Ba15Ti24SnO64 (Cm)
functional: DFT (r2SCAN)
magnetic moment per atom: 0.00 Bohr magnetons per atom

β-cristobalite silica (No. 122)
functional: hybrid DFT (HSE06)
magnetic moment per atom: 0.00 Bohr magnetons per atom

HfNb2C2 (No. 71)
functional: DFT (r2SCAN)
magnetic moment per atom: 0.00 Bohr magnetons per atom

Y5SiS4 (No. 87)
functional: r²SCAN+rVV10
magnetic moment per atom: 0.00 Bohr magnetons per atom

LiGeF5 (No. 15)
functional: DFT (r2SCAN)
magnetic moment per atom: 0.00 Bohr magnetons per atom

Ag24CuSb7O32 (No. 1)
functional: DFT (r2SCAN)
magnetic moment per atom: 0.00 Bohr magnetons per atom

bismuth zinc titanate (No. 8)
functional: r²SCAN+rVV10
magnetic moment per atom: 0.00 Bohr magnetons per atom

TbMg3 (Fm-3m)
functional: DFT (r2SCAN)
remark: 4f moments left out
magnetic moment per atom: 0.00 Bohr magnetons per atom

Ag24Sb7PS32 (Cm)
functional: r²SCANh
magnetic moment per atom: 0.00 Bohr magnetons per atom

Cu2HgSiTe2S2 (No. 5)
functional: DFT (r2SCAN)
magnetic moment per atom: 0.00 Bohr magnetons per atom

Ba3Al2Sn2 (No. 71)
functional: DFT-PBEsol
magnetic moment per atom: 0.00 Bohr magnetons per atom

GaCrO3 (No. 15)
functional: r²SCAN+U
magnetic moment per atom: 0.00 Bohr magnetons per atom

La5Ge2C2 (Pbam)
functional: r²SCAN+rVV10
magnetic moment per atom: 0.00 Bohr magnetons per atom

ScIn3S6 (No. 146)
functional: r²SCANh
magnetic moment per atom: 0.00 Bohr magnetons per atom

Ga2Se5 (No. 2)
functional: r²SCAN+rVV10
magnetic moment per atom: 0.00 Bohr magnetons per atom

Sc4TeS2 (No. 63)
functional: DFT-PBEsol
magnetic moment per atom: 0.00 Bohr magnetons per atom

Tb4Bi3Te (No. 139)
functional: r²SCAN+rVV10
remark: 4f moments left out
magnetic moment per atom: 0.00 Bohr magnetons per atom

Ti2SnO6 (No. 12)
functional: r²SCAN+U
magnetic moment per atom: 0.00 Bohr magnetons per atom

LaLuTe6 (No. 38)
functional: r²SCAN+rVV10
magnetic moment per atom: 0.00 Bohr magnetons per atom

CuB31N32 (No. 44)
functional: r²SCAN+rVV10
magnetic moment per atom: 0.00 Bohr magnetons per atom

Li2BeGeO4 (I-4)
functional: DFT (r2SCAN)
magnetic moment per atom: 0.00 Bohr magnetons per atom

Sc11W12SbO48 (No. 10)
functional: r²SCAN+U
remark: the magnetic order is undecided
magnetic moment per atom: 0.17 Bohr magnetons per atom

CaF2-type PtGa2
functional: DFT (r2SCAN)
magnetic moment per atom: 0.00 Bohr magnetons per atom

Ag2InAlSe4 (No. 82)
functional: hybrid DFT (HSE06)
magnetic moment per atom: 0.00 Bohr magnetons per atom